Computed values

Crystal, Case, Theory, Remark, Thermodynamic threshold (T = 0 K) [eV]
gas-phase dissociative ionization e⁻ + IrMeCl3 → IrMeCl2⁺ + Cl + 2 e⁻, -, B2GP-PLYP-D3(BJ)//ωB97X-D3(BJ), not checked against measurements; a ground state's spin is unsure, 11.72
the gas-phase dissociative electron attachment e⁻ + GeMe3(SiCl3) → GeMe2(SiCl3)⁻ + CH3, -, B2GP-PLYP-D3(BJ)//ωB97X-D3(BJ), not checked against measurements, 0.97
gas-phase ion-pair formation e⁻ + GaMe(nBu) → GaMe⁺ + nBu⁻ + e⁻, -, CCSD(T)//ωB97X-D3(BJ), not checked against measurements, 9.11
gas-phase dissociative electron attachment e⁻ + GeH3Me → GeH2Me + H⁻, -, B2GP-PLYP-D3(BJ)//ωB97X-D3(BJ), not checked against measurements, 3.03
the gas-phase dissociative electron attachment e⁻ + SiH2Cl → SiHCl + H⁻, -, ωB97M-V//ωB97X-D3(BJ), not checked against measurements, 1.61
gas-phase ion-pair formation e⁻ + Mo(NtBu)(OH) → Mo(OH)⁻ + NtBu⁺ (rearranged) + e⁻, -, ωB97M-V//ωB97X-D3(BJ), not checked against measurements, 10.00
the gas-phase dissociative ionization e⁻ + IrOCl4 → IrOCl3⁺ + Cl + 2 e⁻, -, r2SCAN-D4//ωB97X-D3(BJ), not checked against measurements, 11.33
electron ionization of gaseous MoBr2(CO)3 with neutral loss of MoBr2(CO)2 to leave CO⁺ and 2 free electrons, -, r2SCAN-D4//ωB97X-D3(BJ), not checked against measurements; a ground state's spin is unsure, 14.97
CClBr2 + I⁺ + 2e⁻ channel in the electron ionization of gas-phase CClBr2I, -, r2SCAN-D4//ωB97X-D3(BJ), -, 11.81
W(NH2) + O⁻ channel of DEA to gaseous WO(NH2), -, B2GP-PLYP-D3(BJ)//ωB97X-D3(BJ), not checked against measurements; a ground state's spin is unsure, 6.17
the gas-phase dissociative ionization e⁻ + AlH2(tBu) → AlH(tBu) + H⁺ + 2 e⁻, -, PBE0-D3(BJ)//ωB97X-D3(BJ), not checked against measurements, 16.98
gas-phase dissociative ionization e⁻ + Mo(CO)5(CNMe) → Mo(CO)5 + CNMe⁺ + 2 e⁻, CNMe: methyl isocyanide, B2GP-PLYP-D3(BJ)//ωB97X-D3(BJ), not checked against measurements, 13.27
the gas-phase dissociative ionization e⁻ + InMe2(CH2tBu) → InMe(CH2tBu)⁺ + CH3 + 2 e⁻, -, r2SCAN-D4//ωB97X-D3(BJ), not checked against measurements, 7.99
gas-phase ion-pair formation e⁻ + SnH2(NMe3) → SnH(NMe3)⁺ + H⁻ + e⁻, -, B2GP-PLYP-D3(BJ)//ωB97X-D3(BJ), not checked against measurements, 7.94
capture of a free electron by vapor-phase Ni(C2H4)(CO) with dissociation to Ni(C2H4)⁻ + CO, -, PBE0-D3(BJ)//ωB97X-D3(BJ), not checked against measurements, 1.78
the gas-phase ion-pair formation e⁻ + SbFCl2 → SbFCl⁺ + Cl⁻ + e⁻, -, CCSD(T)//ωB97X-D3(BJ), not checked against measurements, 8.37
the gas-phase ion-pair formation e⁻ + BCl(OH2) → B(OH2)⁺ + Cl⁻ + e⁻, -, CCSD(T)//ωB97X-D3(BJ), not checked against measurements, 7.79
electron-impact cracking of OAc gas to CH3CO⁺ + O + 2e⁻, parent molecule: the neutral radical of the acetato ligand, ωB97M-V//ωB97X-D3(BJ), not checked against measurements, 11.28
the gas-phase dissociative ionization e⁻ + Ru(allyl)I(CO)2 → RuI(CO)2⁺ + allyl + 2 e⁻, -, r2SCAN-D4//ωB97X-D3(BJ), not checked against measurements, 10.74
electron-impact cracking of WF4Cl2 gas to WF4Cl⁺ + Cl + 2e⁻, -, r2SCAN-D4//ωB97X-D3(BJ), not checked against measurements, 11.85
gas-phase electron-impact dissociative ionization e + Ir(SiH3)(CO)4 → Ir(SiH3)(CO)3⁺ + CO + 2e, -, B2GP-PLYP-D3(BJ)//ωB97X-D3(BJ), not checked against measurements, 9.69
the gas-phase ion-pair formation e⁻ + InMe2(tBu) → InMe(tBu)⁺ + CH3⁻ + e⁻, -, ωB97M-V//ωB97X-D3(BJ), not checked against measurements, 8.29
dissociative electron capture by gaseous CoOI to give CoI⁻ and atomic oxygen, -, PBE0-D3(BJ)//ωB97X-D3(BJ), not checked against measurements; a ground state's spin is unsure, 2.50
capture of a free electron by vapor-phase SnH2(OH2) with dissociation to SnH2⁻ + H2O, -, r2SCAN-D4//ωB97X-D3(BJ), not checked against measurements, -0.80
electron-induced dipolar dissociation of gaseous MoO2S into O⁻ and MoOS⁺, -, CCSD(T)//ωB97X-D3(BJ), not checked against measurements; some of this molecule's thresholds have a large triples correction; spin-contaminated, 12.74
dissociative electron attachment to gas-phase AsCl producing As⁻ and Cl, -, B2GP-PLYP-D3(BJ)//ωB97X-D3(BJ), not checked against measurements, 2.37
ReF2 + F⁺ + 2e⁻ channel in the electron ionization of gas-phase ReF3, -, ωB97M-V//ωB97X-D3(BJ), "not checked against measurements; unsure, as CCSD(T) disagrees", 22.25
gas-phase dissociative electron attachment e⁻ + CH2(SiMe3)2 → CH2SiMe3 + SiMe3⁻, parent molecule: bis(trimethylsilyl)methane, r2SCAN-D4//ωB97X-D3(BJ), not checked against measurements, 2.92
gas-phase dissociative ionization e⁻ + ZrCp2Cl2 → ZrCp2Cl⁺ + Cl + 2 e⁻, -, B2GP-PLYP-D3(BJ)//ωB97X-D3(BJ), not checked against measurements, 10.50
gas-phase dissociative electron attachment e⁻ + Mo(MeCp)(CO) → Mo(CO)⁻ + MeCp, -, PBE0-D3(BJ)//ωB97X-D3(BJ), not checked against measurements; a ground state's spin is unsure, 3.19
AsBr2 + H⁺ + 2e⁻ channel in the electron ionization of gas-phase AsHBr2, -, r2SCAN-D4//ωB97X-D3(BJ), not checked against measurements, 16.25
ion-pair process e⁻ + HfCl4(PH3) → [HfCl4]⁻ + [PH3]⁺ + e⁻ (gas phase), -, B2GP-PLYP-D3(BJ)//ωB97X-D3(BJ), not checked against measurements, 9.13